First-principles data

Compound	Space group	System	Method	Remark	Result
IrPrP	I41md, No. 109	-	r²SCAN	4f levels left out	theoretical band gap 0.00 eV
Mo6PrS8	R-3, No. 148	-	r²SCAN	-	bulk modulus 91 GPa
Hf5BN4	I4/m, No. 87	-	r²SCAN+rVV10	-	shear modulus 185 GPa; Young's modulus 449 GPa
TaLiO2	P63/mmc, No. 194	interstitial H atom (H(i))	r²SCAN	may include the filling of a band	binding energy of one added H atom -2.68 eV